First-principles data

We ran r²SCAN on hydrogen trapped by the tungsten vacancy in tungsten carbide in P-6m2 (nearest neighbors of H: 1 C) (remark: rough, from a coarse k-mesh) and found that its V_rel is -1.1 Å^3. When an O atom (bonded to 1 In and 2 Zn at 2.00 to 2.10 Å) in non-crystalline In–Ga–Zn oxide with [In]:[Ga]:[Zn] = 5:1:6 (quenched structure 2, no defects) is calculated with r²SCAN with semicore states (remark: such values missed their lab check; a learned potential made the glass), the NQCC C_Q for ¹⁷O is 3.39 MHz.